Computed values

P incorporated on the N sublattice (P_{N}) (site 2 of 2) in trigonal tantalum molybdenum nitride TaMoN2 (P-3m1, trigonal) (12.5% P) was studied in r²SCAN, where its density of electronic states g(E) within roughly 0.4 eV on either side of the Fermi level equals 0.402 states/eV per atom. A neutral Sn interstitial (Sn_{i}) in α-tin(II) oxide (P4/nmm, tetragonal) (32-atom cell) was studied in GGA-PBEsol, where its density of electronic states g(E) within roughly 0.4 eV on either side of the Fermi level equals 0.163 states/eV per atom. Hf4Co7Ge6 (Im-3m) was studied in AM05, where its density of electronic states g(E) within roughly 0.4 eV on either side of the Fermi level equals 0.451 states/eV per atom. monoclinic TiVSiGe (Cm, monoclinic) was studied in TPSS, where its density of electronic states g(E) within roughly 0.4 eV on either side of the Fermi level equals 0.655 states/eV per atom. Within RPBE, cubic Pb (elemental lead) (Fm-3m, cubic) (remark: doubtful) is found to have a density of electronic states g(E) within roughly 0.4 eV on either side of the Fermi level of 0.527 states/eV per atom. Within GGA-PBE, Sb incorporated on the Ge sublattice (Sb_{Ge}) in orthorhombic ordered PdGe0.5Si0.5 (Pmn21, orthorhombic) (under -3% of biaxial strain in the (010) plane (on the ordered crystal's own axes), 25% Sb) is found to have a density of electronic states g(E) within roughly 0.4 eV on either side of the Fermi level of 0.288 states/eV per atom. Within GGA-PBEsol, C15 HfMo2 is found to have a density of electronic states g(E) within roughly 0.4 eV on either side of the Fermi level of 0.571 states/eV per atom. orthorhombic titanium iridium oxide TiIrO4 (Cmmm, orthorhombic) was studied in GGA-PBEsol, where its density of electronic states g(E) within roughly 0.4 eV on either side of the Fermi level equals 0.363 states/eV per atom, its Hill shear modulus equals 99.82 GPa, its Young's modulus (Voigt–Reuss–Hill average) equals 265.6 GPa and its Voigt-Reuss-Hill Poisson ratio ν_VRH equals 0.331. Within GFN1-xTB (tight binding), neutral antisite Si on the Mo sublattice (Si_{Mo}) in trigonal MoSi3C4 (P3m1, trigonal) (32-atom cell) (remark: doubtful: the average over energy may be far from the value at the Fermi level itself, and can even change the other way) is found to have a density of electronic states g(E) within roughly 0.4 eV on either side of the Fermi level of 0.216 states/eV per atom. Within r²SCAN, C incorporated on the N sublattice (C_{N}) in rhombohedral Al2NP (R-3m, rhombohedral) (25% C) is found to have a density of electronic states g(E) within roughly 0.4 eV on either side of the Fermi level of 0.156 states/eV per atom. A neutral Nb vacancy (next to 3 S and 3 Se) in Nb2SSe3 (P3m1) (24-atom cell) was studied in r²SCAN+rVV10 (remark: doubtful), where its density of electronic states g(E) within roughly 0.4 eV on either side of the Fermi level equals 0.584 states/eV per atom. Hf incorporated on the Nb sublattice (Hf_{Nb}) (site 1 of 2) in trigonal tantalum niobium vanadium carbide Ta3Nb2VC3 (P3m1, trigonal) (1 in 8) was studied in GGA-PBEsol, where its density of electronic states g(E) within roughly 0.4 eV on either side of the Fermi level equals 0.448 states/eV per atom. Within optB86b-vdW, Li incorporated on the Au sublattice (Li_{Au}) in β-Ti3Au (Pm-3n, cubic) (1 in 8) is found to have a density of electronic states g(E) within roughly 0.4 eV on either side of the Fermi level of 1.206 states/eV per atom. Within GGA-PBEsol, tetragonal ordered Sn0.25Ge0.75 (P-4m2, tetragonal) is found to have a density of electronic states g(E) within roughly 0.4 eV on either side of the Fermi level of 0.073 states/eV per atom and a mixing enthalpy (reference states: Ge and Sn, both in space group Fd-3m) of 37.42 meV atom⁻¹. Within WC, monoclinic ordered Hf0.5Zr0.5N (C2/m, monoclinic) is found to have a density of electronic states g(E) within roughly 0.4 eV on either side of the Fermi level of 0.314 states/eV per atom. orthorhombic ThAu intermetallic (Cmcm, orthorhombic) was studied in GGA-PBEsol, where its density of electronic states g(E) within roughly 0.4 eV on either side of the Fermi level equals 0.979 states/eV per atom. A neutral O interstitial (O_{i}) in monoclinic Ga2Al2N2AsP (P2, monoclinic) (32-atom cell) was studied in r²SCAN (remark: doubtful), where its density of electronic states g(E) within roughly 0.4 eV on either side of the Fermi level equals 0.076 states/eV per atom. A neutral H interstitial (H_{i}) in trigonal hafnium tantalum niobium carbide HfTaNbC3 (P3m1, trigonal) (24-atom cell) was studied in r²SCAN, where its density of electronic states g(E) within roughly 0.4 eV on either side of the Fermi level equals 0.247 states/eV per atom. A neutral missing Sc atom (v_{Sc}) in cubic thorium scandium arsenide ThSc3As4 (Pm-3m, cubic) (32-atom cell) was studied in LDA, where its density of electronic states g(E) within roughly 0.4 eV on either side of the Fermi level equals 0.244 states/eV per atom. Within GGA-PBEsol, Al incorporated on the Fe sublattice (Al_{Fe}) in orthorhombic Fe2CoNi5 intermetallic (Pmmm, orthorhombic) (1 in 8) is found to have a density of electronic states g(E) within roughly 0.4 eV on either side of the Fermi level of 0.795 states/eV per atom, a spin polarization near E_F of -47.71 %, a cell spin magnetic moment of 36.96 μ_B and a largest local spin magnetic moment μ_spin of 2.741 μ_B. B incorporated on the Al sublattice (B_{Al}) in γ-titanium monoaluminide (25% B) was studied in r²SCAN, where its density of electronic states g(E) within roughly 0.4 eV on either side of the Fermi level equals 0.723 states/eV per atom. Sn incorporated on the Sb sublattice (Sn_{Sb}) in cubic niobium bismuth antimonide Nb6BiSb (Pm-3, cubic) (1 in 4) was studied in GGA-PBEsol (remark: doubtful), where its density of electronic states g(E) within roughly 0.4 eV on either side of the Fermi level equals 0.627 states/eV per atom. Within GGA-PBEsol, TaSi5C6 (P3m1) (remark: doubtful: the average over energy may be far from the value at the Fermi level itself, and can even change the other way) is found to have a density of electronic states g(E) within roughly 0.4 eV on either side of the Fermi level of 0.183 states/eV per atom. Sb substituting for Te in PtTe (R-3m) (25% Sb) was studied in r²SCAN+rVV10, where its density of electronic states g(E) within roughly 0.4 eV on either side of the Fermi level equals 0.462 states/eV per atom. Within GGA-PBEsol, O incorporated on the N sublattice (O_{N}) (site 5 of 6) in orthorhombic hafnium zirconium titanium nitride HfZr3Ti2N6 (Amm2, orthorhombic) (16.7% O) is found to have a density of electronic states g(E) within roughly 0.4 eV on either side of the Fermi level of 0.378 states/eV per atom. cubic BaAl2 intermetallic (Fd-3m, cubic) was studied in LDA, where its density of electronic states g(E) within roughly 0.4 eV on either side of the Fermi level equals 0.516 states/eV per atom. Within r²SCAN, neutral antisite Pd on the Au sublattice (Pd_{Au}) in tetragonal PdAuAg6 intermetallic (P4/mmm, tetragonal) (32-atom cell) is found to have a density of electronic states g(E) within roughly 0.4 eV on either side of the Fermi level of 0.248 states/eV per atom. Sn substituting for Tl in BaMg2Tl (Fm-3m) (1 in 8) was studied in GGA-PBE, where its density of electronic states g(E) within roughly 0.4 eV on either side of the Fermi level equals 0.421 states/eV per atom. P substituting for N (site 3 of 3) in Zr2Ti3N5 (R-3m) (20% P) was studied in LDA, where its density of electronic states g(E) within roughly 0.4 eV on either side of the Fermi level equals 0.444 states/eV per atom. Within GGA-PBE, a neutral H interstitial in Pt2Si (I4/mmm) (24-atom cell) is found to have a density of electronic states g(E) within roughly 0.4 eV on either side of the Fermi level of 0.292 states/eV per atom. Within GGA-PBEsol, Ag substituting for Cu in CuS (P42/mmc) (1 in 16) is found to have a density of electronic states g(E) within roughly 0.4 eV on either side of the Fermi level of 0.385 states/eV per atom. CoRhAl6 (P-6m2) was studied in GGA-PBE, where its density of electronic states g(E) within roughly 0.4 eV on either side of the Fermi level equals 0.238 states/eV per atom.